Relaxed structures from a DFT study of atomic H adsorbed on Si-terminated tetragonal WSi2(112) precovered with 12.1 O per nm²

They can include metastable forms and reference structures, such as a clean host or a free molecule. Learned potentials proposed many of the starting structures, and made any amorphous part.

A slab (HO15Si60W24), relaxed in rev-vdW-DF2 with the first 48 atoms held:
100
Lattice="12.8777 0 0 -3.2607 9.6582 0 0 0 22.5" pbc="T T F"
Si 3.079 3.092 6
Si 9.518 3.092 6
Si -0.154 6.311 6
Si 6.285 6.311 6
Si 3.051 9.531 6
Si 9.49 9.531 6
Si 5.51 2.3 6.67
Si 11.949 2.3 6.67
Si 2.276 5.519 6.67
Si 8.715 5.519 6.67
Si -0.957 8.739 6.67
Si 5.482 8.739 6.67
W 1.479 1.485 7.322
W 7.918 1.485 7.322
W 4.685 4.705 7.322
W 11.124 4.705 7.322
W 1.451 7.924 7.322
W 7.89 7.924 7.322
Si 3.887 0.671 7.973
Si 10.326 0.671 7.973
Si 0.654 3.89 7.973
Si 7.093 3.89 7.973
Si 3.86 7.109 7.973
Si 10.299 7.109 7.973
Si 3.085 3.098 8.643
Si 9.524 3.098 8.643
Si -0.148 6.317 8.643
Si 6.29 6.317 8.643
Si 3.057 9.537 8.643
Si 9.496 9.537 8.643
W 5.493 2.283 9.294
W 11.932 2.283 9.294
W 2.26 5.503 9.294
W 8.699 5.503 9.294
W -0.973 8.722 9.294
W 5.465 8.722 9.294
Si 1.462 1.468 9.946
Si 7.901 1.468 9.946
Si 4.668 4.688 9.946
Si 11.107 4.688 9.946
Si 1.435 7.907 9.946
Si 7.874 7.907 9.946
Si 3.893 0.676 10.616
Si 10.332 0.676 10.616
Si 0.66 3.896 10.616
Si 7.099 3.896 10.616
Si 3.866 7.115 10.616
Si 10.304 7.115 10.616
W 3.089 3.103 11.237
W 9.517 3.083 11.185
W -0.152 6.319 11.199
W 6.277 6.326 11.218
W 3.064 9.515 11.205
W 9.498 9.537 11.22
Si 11.864 2.24 12.04
Si 5.494 2.319 12.029
Si 8.687 5.548 12.014
Si -0.978 8.806 12.049
Si 2.189 5.456 12.077
Si 5.399 8.688 12.051
Si 8.041 1.493 12.535
Si 4.832 4.707 12.53
Si 11.165 4.754 12.533
Si 1.556 7.936 12.509
Si 1.611 1.594 12.649
Si 8.002 7.956 12.568
W 7.199 3.848 13.14
W 10.372 7.118 13.12
W 10.325 0.592 13.198
W 4.008 0.671 13.197
W 0.503 3.893 13.191
W 3.864 7.023 13.314
O 5.979 0.615 14.542
O 9.071 3.868 14.496
O -0.643 7.094 14.549
Si 5.672 8.654 14.636
Si 12.077 2.28 14.671
Si 6.848 5.667 14.705
Si 2.513 8.628 14.726
Si -2.851 8.955 14.669
O 12.176 0.54 14.783
O 3.142 5.869 14.815
O 5.759 6.92 14.805
Si 9.604 5.476 14.915
Si 6.614 2.19 14.994
Si 9.445 2.245 14.972
Si -0.123 8.691 14.95
Si 3.839 2.339 15.108
Si 1.992 4.707 15.083
Si -0.447 5.45 15.078
O 8.161 6 15.659
O -1.559 9.256 15.674
O 10.869 2.505 15.826
O 2.835 3.427 15.776
O 8.025 1.931 15.852
O 5.267 2.575 15.92
O 10.947 5.29 15.872
O 1.284 8.401 15.85
H 5.086 8.967 15.983
O 0.839 5.356 16.137

A slab (HO15Si60W24), relaxed in rev-vdW-DF2 with the first 48 atoms held:
100
Lattice="12.8777 0 0 -3.2607 9.6582 0 0 0 22.5" pbc="T T F"
Si 3.079 3.092 6
Si 9.518 3.092 6
Si -0.154 6.311 6
Si 6.285 6.311 6
Si 3.051 9.531 6
Si 9.49 9.531 6
Si 5.51 2.3 6.67
Si 11.949 2.3 6.67
Si 2.276 5.519 6.67
Si 8.715 5.519 6.67
Si -0.957 8.739 6.67
Si 5.482 8.739 6.67
W 1.479 1.485 7.322
W 7.918 1.485 7.322
W 4.685 4.705 7.322
W 11.124 4.705 7.322
W 1.451 7.924 7.322
W 7.89 7.924 7.322
Si 3.887 0.671 7.973
Si 10.326 0.671 7.973
Si 0.654 3.89 7.973
Si 7.093 3.89 7.973
Si 3.86 7.109 7.973
Si 10.299 7.109 7.973
Si 3.085 3.098 8.643
Si 9.524 3.098 8.643
Si -0.148 6.317 8.643
Si 6.29 6.317 8.643
Si 3.057 9.537 8.643
Si 9.496 9.537 8.643
W 5.493 2.283 9.294
W 11.932 2.283 9.294
W 2.26 5.503 9.294
W 8.699 5.503 9.294
W -0.973 8.722 9.294
W 5.465 8.722 9.294
Si 1.462 1.468 9.946
Si 7.901 1.468 9.946
Si 4.668 4.688 9.946
Si 11.107 4.688 9.946
Si 1.435 7.907 9.946
Si 7.874 7.907 9.946
Si 3.893 0.676 10.616
Si 10.332 0.676 10.616
Si 0.66 3.896 10.616
Si 7.099 3.896 10.616
Si 3.866 7.115 10.616
Si 10.304 7.115 10.616
W 3.087 3.101 11.206
W 9.525 3.095 11.2
W -0.145 6.31 11.191
W 6.289 6.318 11.214
W 3.053 9.525 11.187
W 9.494 9.545 11.221
Si 5.49 2.344 12.019
Si 8.714 5.603 12.038
Si 5.388 8.657 12.024
Si -0.97 8.808 12.019
Si 11.858 2.238 12.098
Si 2.188 5.459 12.062
Si 7.959 1.54 12.531
Si 1.578 7.933 12.548
Si 1.613 1.527 12.581
Si 4.808 4.737 12.579
Si 11.239 4.739 12.56
Si 8.041 8.025 12.625
W 4.013 0.646 13.14
W 7.201 3.918 13.12
W 10.183 0.637 13.213
W 0.639 3.8 13.235
W 10.447 7.158 13.164
W 3.847 7.014 13.252
O -0.474 7.035 14.444
O 5.923 0.682 14.511
O 9.115 3.928 14.511
H 11.054 0.173 14.628
Si 5.538 8.692 14.618
Si 11.975 1.934 14.699
Si 3.679 2.471 14.722
Si 2.317 5.403 14.7
Si 6.938 5.76 14.702
O 2.521 3.679 14.847
O 5.808 6.995 14.822
Si 6.484 2.286 14.932
Si 9.718 5.507 14.95
Si 9.356 2.297 15.016
Si -0.298 5.415 15.025
Si 0.194 8.572 14.976
Si 3 8.717 15.006
Si -2.472 8.993 14.979
O 0.15 0.794 15.371
O 5.013 2.812 15.649
O 8.253 6.057 15.668
O 7.879 2.11 15.85
O 10.813 2.392 15.858
O -1.769 5.268 15.862
O 1.136 5.635 15.892
O 1.594 8.412 15.867
O -1.114 8.985 15.928
O 4.43 8.958 15.857

A slab (HO15Si60W24), relaxed in rev-vdW-DF2 with the first 48 atoms held:
100
Lattice="12.8777 0 0 -3.2607 9.6582 0 0 0 22.5" pbc="T T F"
Si 3.079 3.092 6
Si 9.518 3.092 6
Si -0.154 6.311 6
Si 6.285 6.311 6
Si 3.051 9.531 6
Si 9.49 9.531 6
Si 5.51 2.3 6.67
Si 11.949 2.3 6.67
Si 2.276 5.519 6.67
Si 8.715 5.519 6.67
Si -0.957 8.739 6.67
Si 5.482 8.739 6.67
W 1.479 1.485 7.322
W 7.918 1.485 7.322
W 4.685 4.705 7.322
W 11.124 4.705 7.322
W 1.451 7.924 7.322
W 7.89 7.924 7.322
Si 3.887 0.671 7.973
Si 10.326 0.671 7.973
Si 0.654 3.89 7.973
Si 7.093 3.89 7.973
Si 3.86 7.109 7.973
Si 10.299 7.109 7.973
Si 3.085 3.098 8.643
Si 9.524 3.098 8.643
Si -0.148 6.317 8.643
Si 6.29 6.317 8.643
Si 3.057 9.537 8.643
Si 9.496 9.537 8.643
W 5.493 2.283 9.294
W 11.932 2.283 9.294
W 2.26 5.503 9.294
W 8.699 5.503 9.294
W -0.973 8.722 9.294
W 5.465 8.722 9.294
Si 1.462 1.468 9.946
Si 7.901 1.468 9.946
Si 4.668 4.688 9.946
Si 11.107 4.688 9.946
Si 1.435 7.907 9.946
Si 7.874 7.907 9.946
Si 3.893 0.676 10.616
Si 10.332 0.676 10.616
Si 0.66 3.896 10.616
Si 7.099 3.896 10.616
Si 3.866 7.115 10.616
Si 10.304 7.115 10.616
W 3.075 3.1 11.224
W 9.529 3.075 11.208
W -0.147 6.3 11.2
W 6.277 6.328 11.231
W 3.071 9.513 11.208
W 9.473 9.544 11.232
Si 11.856 2.237 12.041
Si 5.5 2.339 12.006
Si 2.174 5.448 12.03
Si 8.707 5.561 12.006
Si 5.406 8.673 12.044
Si -0.968 8.784 12.005
Si 1.536 7.95 12.549
Si 1.587 1.526 12.58
Si 8.019 1.51 12.559
Si 4.786 4.741 12.571
Si 11.219 4.734 12.551
Si 8 7.95 12.584
W 3.99 0.68 13.123
W 7.2 3.901 13.125
W 10.405 7.124 13.124
W 10.292 0.584 13.346
W 0.609 3.813 13.281
W 3.795 7.028 13.267
O 5.868 0.694 14.517
O 9.091 3.943 14.51
O -0.591 7.136 14.509
Si 5.363 8.552 14.635
Si 11.974 2.255 14.704
Si 3.68 2.535 14.679
Si 2.269 5.447 14.679
Si 6.911 5.728 14.716
Si -2.788 8.972 14.681
O 12.191 0.528 14.86
Si 6.469 2.285 14.919
O 2.508 3.732 14.862
Si 9.691 5.533 14.939
O 5.758 6.923 14.944
Si -0.013 8.729 14.924
H 9.703 0.205 15.026
Si 9.348 2.348 15.034
Si -0.33 5.512 15.031
Si 2.832 8.725 15.029
O 5.004 2.837 15.639
O -1.474 9.276 15.648
O 8.229 6.048 15.674
O 7.88 2.079 15.837
O 10.787 2.524 15.889
O 11.078 5.314 15.865
O 1.11 5.719 15.885
O 1.373 8.526 15.865
O 4.289 8.923 15.876

A slab (HO15Si60W24), relaxed in rev-vdW-DF2 with the first 48 atoms held:
100
Lattice="12.8777 0 0 -3.2607 9.6582 0 0 0 22.5" pbc="T T F"
Si 3.079 3.092 6
Si 9.518 3.092 6
Si -0.154 6.311 6
Si 6.285 6.311 6
Si 3.051 9.531 6
Si 9.49 9.531 6
Si 5.51 2.3 6.67
Si 11.949 2.3 6.67
Si 2.276 5.519 6.67
Si 8.715 5.519 6.67
Si -0.957 8.739 6.67
Si 5.482 8.739 6.67
W 1.479 1.485 7.322
W 7.918 1.485 7.322
W 4.685 4.705 7.322
W 11.124 4.705 7.322
W 1.451 7.924 7.322
W 7.89 7.924 7.322
Si 3.887 0.671 7.973
Si 10.326 0.671 7.973
Si 0.654 3.89 7.973
Si 7.093 3.89 7.973
Si 3.86 7.109 7.973
Si 10.299 7.109 7.973
Si 3.085 3.098 8.643
Si 9.524 3.098 8.643
Si -0.148 6.317 8.643
Si 6.29 6.317 8.643
Si 3.057 9.537 8.643
Si 9.496 9.537 8.643
W 5.493 2.283 9.294
W 11.932 2.283 9.294
W 2.26 5.503 9.294
W 8.699 5.503 9.294
W -0.973 8.722 9.294
W 5.465 8.722 9.294
Si 1.462 1.468 9.946
Si 7.901 1.468 9.946
Si 4.668 4.688 9.946
Si 11.107 4.688 9.946
Si 1.435 7.907 9.946
Si 7.874 7.907 9.946
Si 3.893 0.676 10.616
Si 10.332 0.676 10.616
Si 0.66 3.896 10.616
Si 7.099 3.896 10.616
Si 3.866 7.115 10.616
Si 10.304 7.115 10.616
W 3.093 3.103 11.242
W 9.521 3.08 11.183
W -0.147 6.321 11.195
W 6.277 6.328 11.235
W 3.061 9.525 11.197
W 9.495 9.531 11.221
Si 5.375 8.721 11.912
Si 11.866 2.226 12.031
Si 5.503 2.322 12.045
Si 2.172 5.452 12.03
Si 8.692 5.532 12.028
Si -0.971 8.802 12.051
Si 4.845 4.703 12.525
Si 11.182 4.737 12.53
Si 8.051 1.496 12.552
Si 8.033 7.923 12.569
Si 1.572 7.967 12.569
Si 1.637 1.58 12.663
W 10.392 7.092 13.129
W 10.34 0.571 13.203
W 4.025 0.674 13.183
W 7.216 3.849 13.169
W 0.517 3.862 13.197
W 3.795 7.037 13.332
Si 5.804 8.387 14.266
O 6.022 0.572 14.527
O 9.132 3.822 14.486
O -0.614 7.068 14.538
Si -0.745 2.267 14.703
Si -2.812 8.936 14.667
O 12.207 0.525 14.76
O 3.143 5.909 14.776
Si 9.69 5.415 14.942
Si 6.962 5.607 14.868
Si -0.061 8.667 14.913
Si 6.654 2.127 15
Si 9.486 2.206 14.987
Si 3.902 2.322 15.113
Si 2.023 4.674 15.059
Si -0.385 5.437 15.068
O 5.995 6.935 15.115
Si 2.826 8.665 15.217
O -1.508 9.247 15.638
O 10.909 2.465 15.843
O 2.943 3.468 15.762
O 8.303 5.873 15.791
O 8.073 1.88 15.856
O 5.323 2.53 15.944
O 11.037 5.236 15.884
O 1.282 8.412 15.856
O 0.908 5.351 16.123
H 3.65 8.746 16.464

A slab (HO15Si60W24), relaxed in rev-vdW-DF2 with the first 48 atoms held:
100
Lattice="12.8777 0 0 -3.2607 9.6582 0 0 0 22.5" pbc="T T F"
Si 3.079 3.092 6
Si 9.518 3.092 6
Si -0.154 6.311 6
Si 6.285 6.311 6
Si 3.051 9.531 6
Si 9.49 9.531 6
Si 5.51 2.3 6.67
Si 11.949 2.3 6.67
Si 2.276 5.519 6.67
Si 8.715 5.519 6.67
Si -0.957 8.739 6.67
Si 5.482 8.739 6.67
W 1.479 1.485 7.322
W 7.918 1.485 7.322
W 4.685 4.705 7.322
W 11.124 4.705 7.322
W 1.451 7.924 7.322
W 7.89 7.924 7.322
Si 3.887 0.671 7.973
Si 10.326 0.671 7.973
Si 0.654 3.89 7.973
Si 7.093 3.89 7.973
Si 3.86 7.109 7.973
Si 10.299 7.109 7.973
Si 3.085 3.098 8.643
Si 9.524 3.098 8.643
Si -0.148 6.317 8.643
Si 6.29 6.317 8.643
Si 3.057 9.537 8.643
Si 9.496 9.537 8.643
W 5.493 2.283 9.294
W 11.932 2.283 9.294
W 2.26 5.503 9.294
W 8.699 5.503 9.294
W -0.973 8.722 9.294
W 5.465 8.722 9.294
Si 1.462 1.468 9.946
Si 7.901 1.468 9.946
Si 4.668 4.688 9.946
Si 11.107 4.688 9.946
Si 1.435 7.907 9.946
Si 7.874 7.907 9.946
Si 3.893 0.676 10.616
Si 10.332 0.676 10.616
Si 0.66 3.896 10.616
Si 7.099 3.896 10.616
Si 3.866 7.115 10.616
Si 10.304 7.115 10.616
W 9.516 3.087 11.184
W -0.148 6.321 11.203
W 6.278 6.319 11.227
W 3.057 9.514 11.203
W 3.085 3.078 11.268
W 9.485 9.53 11.256
Si 5.509 2.286 12.033
Si 11.835 2.289 12.02
Si 2.174 5.457 12.046
Si 8.7 5.543 12.008
Si -0.885 8.73 11.969
Si 5.388 8.681 12.071
Si 8.05 1.492 12.534
Si 4.863 4.653 12.52
Si 11.153 4.787 12.528
Si 1.632 7.912 12.536
Si 7.964 7.921 12.569
Si 1.654 1.675 12.835
W 7.22 3.842 13.14
W 10.332 0.584 13.231
W 0.478 3.932 13.214
W 10.379 7.154 13.179
W 4.028 0.663 13.254
W 3.872 6.971 13.259
Si -2.871 9.506 13.702
O 6.028 0.612 14.511
O 9.121 3.874 14.471
O 12.164 0.626 14.738
Si 12.063 2.361 14.696
Si 6.904 5.65 14.728
H 9.719 7.818 14.693
Si 5.719 8.622 14.673
O 3.18 5.857 14.771
O -0.579 7.142 14.764
Si 0.449 8.449 14.815
Si 9.645 5.458 14.938
O 5.851 6.92 14.855
Si 6.65 2.187 14.99
Si 9.455 2.258 14.993
Si 3.145 8.678 14.998
Si 3.904 2.353 15.142
Si 2.026 4.688 15.073
Si -0.403 5.43 15.144
O 8.216 5.963 15.689
O 2.897 3.44 15.793
O 1.744 8.249 15.833
O 8.049 2.005 15.877
O 10.866 2.53 15.861
O 10.979 5.285 15.906
O 4.549 8.899 15.859
O 5.324 2.566 15.95
O 0.902 5.322 16.175

A slab (HO15Si60W24), relaxed in rev-vdW-DF2 with the first 48 atoms held:
100
Lattice="12.8777 0 0 -3.2607 9.6582 0 0 0 22.5" pbc="T T F"
Si 3.079 3.092 6
Si 9.518 3.092 6
Si -0.154 6.311 6
Si 6.285 6.311 6
Si 3.051 9.531 6
Si 9.49 9.531 6
Si 5.51 2.3 6.67
Si 11.949 2.3 6.67
Si 2.276 5.519 6.67
Si 8.715 5.519 6.67
Si -0.957 8.739 6.67
Si 5.482 8.739 6.67
W 1.479 1.485 7.322
W 7.918 1.485 7.322
W 4.685 4.705 7.322
W 11.124 4.705 7.322
W 1.451 7.924 7.322
W 7.89 7.924 7.322
Si 3.887 0.671 7.973
Si 10.326 0.671 7.973
Si 0.654 3.89 7.973
Si 7.093 3.89 7.973
Si 3.86 7.109 7.973
Si 10.299 7.109 7.973
Si 3.085 3.098 8.643
Si 9.524 3.098 8.643
Si -0.148 6.317 8.643
Si 6.29 6.317 8.643
Si 3.057 9.537 8.643
Si 9.496 9.537 8.643
W 5.493 2.283 9.294
W 11.932 2.283 9.294
W 2.26 5.503 9.294
W 8.699 5.503 9.294
W -0.973 8.722 9.294
W 5.465 8.722 9.294
Si 1.462 1.468 9.946
Si 7.901 1.468 9.946
Si 4.668 4.688 9.946
Si 11.107 4.688 9.946
Si 1.435 7.907 9.946
Si 7.874 7.907 9.946
Si 3.893 0.676 10.616
Si 10.332 0.676 10.616
Si 0.66 3.896 10.616
Si 7.099 3.896 10.616
Si 3.866 7.115 10.616
Si 10.304 7.115 10.616
W 9.515 3.082 11.178
W -0.148 6.314 11.185
W 6.279 6.325 11.232
W 3.065 9.52 11.187
W 3.08 3.099 11.273
W 9.493 9.549 11.255
Si 5.509 2.28 12.042
Si 11.836 2.281 12.019
Si 2.149 5.488 12.042
Si 8.721 5.548 12.005
Si -0.865 8.742 11.998
Si 5.383 8.681 12.085
Si 8.042 1.499 12.539
Si 4.888 4.64 12.499
Si 11.157 4.759 12.528
Si 8.011 7.929 12.61
Si 1.594 7.952 12.577
Si 1.633 1.608 12.809
W 7.228 3.861 13.136
W 10.432 7.124 13.106
W 10.316 0.595 13.233
W 4.023 0.655 13.234
W 0.492 3.903 13.192
W 3.839 6.964 13.267
Si -2.97 9.39 13.789
O 6.017 0.635 14.476
O 9.114 3.913 14.472
O -0.525 7.118 14.579
O 12.096 0.656 14.736
Si 12.062 2.383 14.705
Si 6.913 5.676 14.738
O 3.2 5.844 14.746
Si 5.687 8.635 14.684
Si 9.661 5.516 14.931
O 5.847 6.937 14.862
Si 6.636 2.2 14.98
Si 9.444 2.3 14.989
Si 3.053 8.698 14.98
Si 3.877 2.331 15.123
Si 2.017 4.686 15.057
Si -0.394 5.486 15.088
Si 0.19 8.611 15.134
O 8.224 6.008 15.689
O 2.879 3.436 15.772
O 1.699 8.314 15.844
O 4.483 8.89 15.823
O 8.037 2.021 15.867
O 5.302 2.576 15.923
O 10.855 2.576 15.852
O 11.005 5.322 15.886
O 0.909 5.364 16.13
H -0.709 8.945 16.281

A slab (O15Si60W24), relaxed in rev-vdW-DF2 with the first 48 atoms held:
99
Lattice="12.8777 0 0 -3.2607 9.6582 0 0 0 22.5" pbc="T T F"
Si 3.079 3.092 6
Si 9.518 3.092 6
Si -0.154 6.311 6
Si 6.285 6.311 6
Si 3.051 9.531 6
Si 9.49 9.531 6
Si 5.51 2.3 6.67
Si 11.949 2.3 6.67
Si 2.276 5.519 6.67
Si 8.715 5.519 6.67
Si -0.957 8.739 6.67
Si 5.482 8.739 6.67
W 1.479 1.485 7.322
W 7.918 1.485 7.322
W 4.685 4.705 7.322
W 11.124 4.705 7.322
W 1.451 7.924 7.322
W 7.89 7.924 7.322
Si 3.887 0.671 7.973
Si 10.326 0.671 7.973
Si 0.654 3.89 7.973
Si 7.093 3.89 7.973
Si 3.86 7.109 7.973
Si 10.299 7.109 7.973
Si 3.085 3.098 8.643
Si 9.524 3.098 8.643
Si -0.148 6.317 8.643
Si 6.29 6.317 8.643
Si 3.057 9.537 8.643
Si 9.496 9.537 8.643
W 5.493 2.283 9.294
W 11.932 2.283 9.294
W 2.26 5.503 9.294
W 8.699 5.503 9.294
W -0.973 8.722 9.294
W 5.465 8.722 9.294
Si 1.462 1.468 9.946
Si 7.901 1.468 9.946
Si 4.668 4.688 9.946
Si 11.107 4.688 9.946
Si 1.435 7.907 9.946
Si 7.874 7.907 9.946
Si 3.893 0.676 10.616
Si 10.332 0.676 10.616
Si 0.66 3.896 10.616
Si 7.099 3.896 10.616
Si 3.866 7.115 10.616
Si 10.304 7.115 10.616
W 9.513 3.08 11.179
W -0.142 6.316 11.196
W 6.278 6.321 11.231
W 3.056 9.518 11.2
W 3.08 3.082 11.271
W 9.494 9.553 11.263
Si 5.506 2.29 12.032
Si 11.834 2.286 12.022
Si 2.17 5.458 12.047
Si 8.713 5.538 12
Si -0.896 8.746 11.98
Si 5.39 8.686 12.074
Si 8.041 1.498 12.539
Si 4.866 4.652 12.515
Si 11.15 4.766 12.524
Si 1.627 7.917 12.53
Si 8 7.925 12.602
Si 1.61 1.615 12.797
W 7.216 3.854 13.138
W 10.405 7.119 13.11
W 10.317 0.599 13.235
W 4.015 0.669 13.244
W 0.48 3.919 13.211
W 3.867 6.973 13.261
Si -3.001 9.378 13.796
O 6.014 0.623 14.505
O 9.099 3.91 14.473
Si 12.047 2.383 14.701
Si 6.893 5.669 14.729
O -0.579 7.136 14.731
Si 5.703 8.636 14.683
O 12.089 0.657 14.75
O 3.176 5.865 14.769
O 5.823 6.93 14.845
Si 0.423 8.456 14.799
Si 9.635 5.512 14.933
Si 6.634 2.2 14.986
Si 9.436 2.299 14.99
Si 3.124 8.69 14.99
Si 3.881 2.358 15.13
Si 2.017 4.699 15.071
Si -0.417 5.434 15.138
O 8.197 6.004 15.69
O 2.881 3.448 15.79
O 1.721 8.259 15.817
O 8.032 2.024 15.874
O 5.303 2.576 15.937
O 10.844 2.575 15.856
O 10.969 5.305 15.906
O 4.525 8.909 15.86
O 0.892 5.334 16.166
